Task: estimate the HSE06 (partly with r2SCAN force constants) + T-matrix and Boltzmann transport result for interstitial Cu in zinc-blende InP (space group F-43m) (charge +1, no free-carrier scattering, 1e20 defects/cm³) (remark: the same calculation in r2SCAN missed its lab check on dopants that give free carriers; the defect's scattering is probably a little low; rough, as it relaxed to another structure than r2SCAN's; that move may be an artifact of one k-point).
Answer: average rate of phonon scattering by defects at 0.5 THz 0.026 ns⁻¹, average rate of phonon scattering by defects at 1 THz 1.7 ns⁻¹, average rate of phonon scattering by defects at 1.5 THz 110 ns⁻¹, average rate of phonon scattering by defects at 2 THz 52 ns⁻¹ and average rate of phonon scattering by defects at 3 THz 21 ns⁻¹

Task: estimate the r2SCAN + T-matrix and Boltzmann transport result for Co on Al's site in wurtzite AlN (space group P63mc) (neutral, 4 unpaired electrons, 1e20 defects/cm³) (remark: this method missed its lab check; leaves out scattering by the defect's spin or reorientation).
Answer: average rate of phonon scattering by defects at 2 THz 0.37 ns⁻¹, average rate of phonon scattering by defects at 3 THz 3.1 ns⁻¹, average rate of phonon scattering by defects at 4 THz 34 ns⁻¹, average rate of phonon scattering by defects at 6 THz 130 ns⁻¹, average rate of phonon scattering by defects at 8 THz 72 ns⁻¹ and average rate of phonon scattering by defects at 12 THz 77 ns⁻¹

Task: estimate the PBEsol (partly with r2SCAN force constants) + T-matrix and Boltzmann transport result for Be incorporated on the Ge sublattice (Be_Ge) in zinc blende Ge0.5Si0.5 (ordered model, q = -2, n_def = 1×10²⁰ cm⁻³, without phonon-carrier scattering) (remark: the same calculation in r2SCAN missed its lab check on dopants that give free carriers; from a small supercell, whose images affect the defect strongly; the real, disordered material conducts heat much less well).
Answer: average rate of phonon scattering by defects at 0.5 THz 0.013 ns⁻¹, average rate of phonon scattering by defects at 1 THz 0.21 ns⁻¹, average rate of phonon scattering by defects at 1.5 THz 1.0 ns⁻¹, average rate of phonon scattering by defects at 2 THz 4.0 ns⁻¹, average rate of phonon scattering by defects at 3 THz 32 ns⁻¹ and average rate of phonon scattering by defects at 4 THz 63 ns⁻¹

Task: estimate the HSE06 (partly with r2SCAN force constants) + T-matrix and Boltzmann transport result for Al incorporated on the Ga sublattice (Al_Ga) in monoclinic gallium oxide (neutral defect on the tetrahedral Ga site, concentration 1 × 10²⁰ cm⁻³) (remark: the same calculation in r2SCAN missed its lab check; the longest shear waves are probably too slow).
Answer: average rate of phonon scattering by defects at 1 THz 0.037 ns⁻¹

Task: estimate the r2SCAN + T-matrix and Boltzmann transport result for interstitial Ti in 3C-SiC (space group F-43m) (charge +4, no free-carrier scattering, 1e20 defects/cm³) (remark: this method missed its lab check on dopants that give free carriers; the defect's scattering is probably a little low).
Answer: average rate of phonon scattering by defects at 2 THz 0.35 ns⁻¹, average rate of phonon scattering by defects at 3 THz 2.1 ns⁻¹, average rate of phonon scattering by defects at 4 THz 8.1 ns⁻¹, average rate of phonon scattering by defects at 6 THz 68 ns⁻¹, average rate of phonon scattering by defects at 8 THz 260 ns⁻¹ and average rate of phonon scattering by defects at 12 THz 210 ns⁻¹

Task: estimate the r2SCAN + T-matrix and Boltzmann transport result for an interstitial F atom (F_i) in wurtzite zinc oxide (charge -1, defect conc. 1E20 cm-3, w/o free-carrier scattering) (remark: this method missed its lab check on dopants that give free carriers; the defect's scattering is probably a little low).
Answer: average rate of phonon scattering by defects at 1.5 THz 2.4 ns⁻¹, average rate of phonon scattering by defects at 2 THz 7.1 ns⁻¹, average rate of phonon scattering by defects at 3 THz 43 ns⁻¹ and average rate of phonon scattering by defects at 4 THz 58 ns⁻¹

Q: What does r2SCAN + T-matrix and Boltzmann transport give for C incorporated on the Al sublattice (C_Al) in cubic aluminum arsenide (charge 0, 1 unpaired e⁻, defect conc. 1E20/cm³) (remark: this method missed its lab check; leaves out scattering by the defect's spin or reorientation; the change in the bonds probably reaches beyond the atoms calculated)?
A: The average rate of phonon scattering by defects at 0.5 THz is 0.019 ns⁻¹, the average rate of phonon scattering by defects at 1 THz is 0.32 ns⁻¹, the average rate of phonon scattering by defects at 1.5 THz is 1.8 ns⁻¹, the average rate of phonon scattering by defects at 2 THz is 7.3 ns⁻¹, the average rate of phonon scattering by defects at 3 THz is 33 ns⁻¹ and the average rate of phonon scattering by defects at 4 THz is 24 ns⁻¹.

Q: What does PBEsol (partly with r2SCAN force constants) + T-matrix and Boltzmann transport give for an interstitial P atom (P_i) in c-boron nitride (charge +3, defect conc. 1E20 cm-3, w/o free-carrier scattering) (remark: the same calculation in r2SCAN missed its lab check on dopants that give free carriers; the defect's scattering is probably a little low; from a small supercell, whose images affect the defect strongly)?
A: The average rate of phonon scattering by defects at 3 THz is 0.90 ns⁻¹, the average rate of phonon scattering by defects at 4 THz is 3.2 ns⁻¹, the average rate of phonon scattering by defects at 6 THz is 22 ns⁻¹, the average rate of phonon scattering by defects at 8 THz is 120 ns⁻¹, the average rate of phonon scattering by defects at 12 THz is 320 ns⁻¹ and the average rate of phonon scattering by defects at 16 THz is 210 ns⁻¹.

Q: What does r2SCAN + T-matrix and Boltzmann transport give for a vacant N lattice site in β-silicon nitride (+1 charged defects on the threefold-axis N site (2c), 1×10^20 per cm³, phonon scattering by free carriers not included) (remark: this method missed its lab check on dopants that give free carriers; the defect's scattering is probably a little low; this method makes the pure crystal's conductivity far too high; a lower structure may have been missed; this charge state may not be the stable one)?
A: The average rate of phonon scattering by defects at 2 THz is 0.88 ns⁻¹, the average rate of phonon scattering by defects at 3 THz is 7.5 ns⁻¹, the average rate of phonon scattering by defects at 4 THz is 72 ns⁻¹, the average rate of phonon scattering by defects at 6 THz is 130 ns⁻¹, the average rate of phonon scattering by defects at 8 THz is 110 ns⁻¹ and the average rate of phonon scattering by defects at 12 THz is 110 ns⁻¹.

Q: What does r2SCAN + T-matrix and Boltzmann transport give for S on As's site in zinc-blende GaAs (space group F-43m) (charge +1, no free-carrier scattering, 1e20 defects/cm³) (remark: this method missed its lab check on dopants that give free carriers; the defect's scattering is probably a little low)?
A: The average rate of phonon scattering by defects at 0.5 THz is 0.0059 ns⁻¹, the average rate of phonon scattering by defects at 1 THz is 0.11 ns⁻¹, the average rate of phonon scattering by defects at 1.5 THz is 0.80 ns⁻¹, the average rate of phonon scattering by defects at 2 THz is 5.7 ns⁻¹, the average rate of phonon scattering by defects at 3 THz is 11 ns⁻¹ and the average rate of phonon scattering by defects at 4 THz is 7.0 ns⁻¹.

Q: What does HSE06 (partly with r2SCAN force constants) + T-matrix and Boltzmann transport give for an interstitial As atom (As_i) in cubic diamond (carbon) (defect charge +2, spin moment 1 μ_B, 1×10²⁰ defects per cm³, phonon-electron scattering not included) (remark: the same calculation in r2SCAN missed its lab check on dopants that give free carriers; leaves out scattering by the defect's spin or reorientation; from a small supercell, whose images affect the defect strongly)?
A: The average rate of phonon scattering by defects at 4 THz is 4.4 ns⁻¹, the average rate of phonon scattering by defects at 6 THz is 220 ns⁻¹, the average rate of phonon scattering by defects at 8 THz is 490 ns⁻¹, the average rate of phonon scattering by defects at 12 THz is 280 ns⁻¹, the average rate of phonon scattering by defects at 16 THz is 200 ns⁻¹ and the average rate of phonon scattering by defects at 24 THz is 160 ns⁻¹.

Q: What does r2SCAN + T-matrix and Boltzmann transport give for As on In's site in ZnInGaO4 (space group R3m) (ordered model, neutral, 1e20 defects/cm³) (remark: this method missed its lab check; the real, disordered material conducts heat much less well)?
A: The average rate of phonon scattering by defects at 0.5 THz is 0.017 ns⁻¹, the average rate of phonon scattering by defects at 1 THz is 0.25 ns⁻¹, the average rate of phonon scattering by defects at 1.5 THz is 1.4 ns⁻¹, the average rate of phonon scattering by defects at 2 THz is 4.8 ns⁻¹, the average rate of phonon scattering by defects at 3 THz is 59 ns⁻¹ and the average rate of phonon scattering by defects at 4 THz is 64 ns⁻¹.

Q: What does HSE06 (partly with r2SCAN force constants) + T-matrix and Boltzmann transport give for an interstitial C atom (C_i) in diamond cubic silicon (space group Fd-3m, No. 227) (with 1 × 10²⁰ cm⁻³ of charge-neutral defects) (remark: the same calculation in r2SCAN missed its lab check; rough, as its electronic state depends on the k-points; rough, as an atom is too loosely held to be harmonic)?
A: The average rate of phonon scattering by defects at 1 THz is 0.67 ns⁻¹, the average rate of phonon scattering by defects at 1.5 THz is 4.7 ns⁻¹, the average rate of phonon scattering by defects at 2 THz is 28 ns⁻¹, the average rate of phonon scattering by defects at 3 THz is 290 ns⁻¹, the average rate of phonon scattering by defects at 4 THz is 150 ns⁻¹ and the average rate of phonon scattering by defects at 6 THz is 110 ns⁻¹.

Task: estimate the r2SCAN + T-matrix and Boltzmann transport result for Se incorporated on the O sublattice (Se_O) in bixbyite indium oxide (space group Ia-3, No. 206) (with 1 × 10²⁰ cm⁻³ of charge-neutral defects) (remark: this method missed its lab check).
Answer: average rate of phonon scattering by defects at 0.5 THz 0.048 ns⁻¹, average rate of phonon scattering by defects at 1 THz 0.87 ns⁻¹, average rate of phonon scattering by defects at 1.5 THz 7.9 ns⁻¹, average rate of phonon scattering by defects at 2 THz 68 ns⁻¹, average rate of phonon scattering by defects at 3 THz 95 ns⁻¹ and average rate of phonon scattering by defects at 4 THz 85 ns⁻¹

Task: estimate the r2SCAN + T-matrix and Boltzmann transport result for a vacant P lattice site in zinc blende gallium phosphide (charge +1, defect conc. 1E20 cm-3, w/o free-carrier scattering) (remark: this method missed its lab check on dopants that give free carriers; the defect's scattering is probably a little low; a lower structure may have been missed; this charge state may not be the stable one; rough, as an atom is too loosely held to be harmonic).
Answer: average rate of phonon scattering by defects at 0.5 THz 0.50 ns⁻¹, average rate of phonon scattering by defects at 1 THz 55 ns⁻¹, average rate of phonon scattering by defects at 1.5 THz 130 ns⁻¹, average rate of phonon scattering by defects at 2 THz 28 ns⁻¹ and average rate of phonon scattering by defects at 3 THz 63 ns⁻¹

Q: What does PBEsol (partly with r2SCAN force constants) + T-matrix and Boltzmann transport give for Zr incorporated on the Al sublattice (Zr_Al) in cubic aluminum phosphide (charge +1, defect conc. 1E20 cm-3, w/o free-carrier scattering) (remark: the same calculation in r2SCAN missed its lab check on dopants that give free carriers; the defect's scattering is probably a little low; from a small supercell, whose images affect the defect strongly)?
A: The average rate of phonon scattering by defects at 1 THz is 0.79 ns⁻¹, the average rate of phonon scattering by defects at 1.5 THz is 7.3 ns⁻¹, the average rate of phonon scattering by defects at 2 THz is 120 ns⁻¹, the average rate of phonon scattering by defects at 3 THz is 120 ns⁻¹, the average rate of phonon scattering by defects at 4 THz is 91 ns⁻¹ and the average rate of phonon scattering by defects at 6 THz is 60 ns⁻¹.

Task: estimate the HSE06 (partly with r2SCAN force constants) + T-matrix and Boltzmann transport result for Li incorporated on the Hf sublattice (Li_Hf) in m-hafnium oxide (charge -3, defect conc. 1E20 cm-3, w/o free-carrier scattering) (remark: the same calculation in r2SCAN missed its lab check on dopants that give free carriers; the defect's scattering is probably a little low; the host's anharmonic force constants fit less well than usual; rough, as an atom is too loosely held to be harmonic).
Answer: average rate of phonon scattering by defects at 1.5 THz 17 ns⁻¹, average rate of phonon scattering by defects at 2 THz 57 ns⁻¹, average rate of phonon scattering by defects at 3 THz 100 ns⁻¹, average rate of phonon scattering by defects at 4 THz 99 ns⁻¹, average rate of phonon scattering by defects at 6 THz 120 ns⁻¹ and average rate of phonon scattering by defects at 8 THz 130 ns⁻¹

Q: What does r2SCAN + T-matrix and Boltzmann transport give for W incorporated on the B sublattice (W_B) in cubic boron arsenide (space group F-43m, No. 216) (q = -1, W relaxed into a vacancy–W_i-like complex, phonon–electron scattering omitted, n_def = 1 × 10^20 cm^-3) (remark: this method missed its lab check on dopants that give free carriers; rough, as its electronic state depends on the k-points)?
A: The average rate of phonon scattering by defects at 1.5 THz is 5.8 ns⁻¹, the average rate of phonon scattering by defects at 2 THz is 110 ns⁻¹, the average rate of phonon scattering by defects at 3 THz is 260 ns⁻¹, the average rate of phonon scattering by defects at 4 THz is 200 ns⁻¹, the average rate of phonon scattering by defects at 6 THz is 160 ns⁻¹ and the average rate of phonon scattering by defects at 8 THz is 140 ns⁻¹.

Task: estimate the PBEsol (partly with r2SCAN force constants) + T-matrix and Boltzmann transport result for H at a substitutional site (H_Ge) in germanium-I (q = -3, H relaxed into a vacancy–H_i-like complex, phonon–electron scattering omitted, n_def = 1 × 10^20 cm^-3) (remark: the same calculation in r2SCAN missed its lab check on dopants that give free carriers; rough, as its electronic state depends on the k-points; the host's gap nearly or wholly closes in this functional; rough, as an atom is too loosely held to be harmonic; sensitive to a small gap between the defect's levels).
Answer: average rate of phonon scattering by defects at 0.5 THz 1.7 ns⁻¹, average rate of phonon scattering by defects at 1 THz 140 ns⁻¹, average rate of phonon scattering by defects at 1.5 THz 170 ns⁻¹, average rate of phonon scattering by defects at 2 THz 110 ns⁻¹, average rate of phonon scattering by defects at 3 THz 83 ns⁻¹ and average rate of phonon scattering by defects at 4 THz 160 ns⁻¹

Q: What does HSE06 (partly with r2SCAN force constants) + T-matrix and Boltzmann transport give for Be incorporated on the In sublattice (Be_In) in zinc blende indium arsenide (space group F-43m, No. 216) (charge -1, defect conc. 1E20 cm-3, w/o free-carrier scattering) (remark: the same calculation in r2SCAN missed its lab check on dopants that give free carriers; the defect's scattering is probably a little low)?
A: The average rate of phonon scattering by defects at 0.5 THz is 0.067 ns⁻¹, the average rate of phonon scattering by defects at 1 THz is 1.6 ns⁻¹, the average rate of phonon scattering by defects at 1.5 THz is 17 ns⁻¹ and the average rate of phonon scattering by defects at 2 THz is 64 ns⁻¹.

Task: estimate the PBEsol (partly with r2SCAN force constants) + T-matrix and Boltzmann transport result for As on Ga's site in wurtzite GaN (space group P63mc) (charge +2, no free-carrier scattering, 1e20 defects/cm³) (remark: the same calculation in r2SCAN missed its lab check on dopants that give free carriers; the defect's scattering is probably a little low).
Answer: average rate of phonon scattering by defects at 1 THz 0.0085 ns⁻¹, average rate of phonon scattering by defects at 1.5 THz 0.049 ns⁻¹, average rate of phonon scattering by defects at 2 THz 0.18 ns⁻¹, average rate of phonon scattering by defects at 3 THz 1.4 ns⁻¹, average rate of phonon scattering by defects at 4 THz 9.1 ns⁻¹ and average rate of phonon scattering by defects at 6 THz 32 ns⁻¹

Q: What does r2SCAN + T-matrix and Boltzmann transport give for H incorporated on the Sb sublattice (H_Sb) in zinc blende gallium antimonide (q = -2, H relaxed into a vacancy–H_i-like complex, phonon–electron scattering omitted, n_def = 1 × 10^20 cm^-3) (remark: this method missed its lab check on dopants that give free carriers; the defect's scattering is probably a little low; rough, as an atom is too loosely held to be harmonic)?
A: The average rate of phonon scattering by defects at 0.5 THz is 1.0 ns⁻¹, the average rate of phonon scattering by defects at 1 THz is 110 ns⁻¹, the average rate of phonon scattering by defects at 1.5 THz is 120 ns⁻¹, the average rate of phonon scattering by defects at 2 THz is 100 ns⁻¹ and the average rate of phonon scattering by defects at 3 THz is 140 ns⁻¹.

Q: What does r2SCAN + T-matrix and Boltzmann transport give for Re incorporated on the Al sublattice (Re_Al) in sapphire (alumina) (1 × 10^20 defects per cm^3, each with charge +1 and 3 unpaired electrons, no phonon scattering by free carriers) (remark: this method missed its lab check on dopants that give free carriers; the defect's scattering is probably a little low; leaves out scattering by the defect's spin or reorientation)?
A: The average rate of phonon scattering by defects at 2 THz is 4.0 ns⁻¹, the average rate of phonon scattering by defects at 3 THz is 42 ns⁻¹, the average rate of phonon scattering by defects at 4 THz is 390 ns⁻¹, the average rate of phonon scattering by defects at 6 THz is 160 ns⁻¹, the average rate of phonon scattering by defects at 8 THz is 120 ns⁻¹ and the average rate of phonon scattering by defects at 12 THz is 130 ns⁻¹.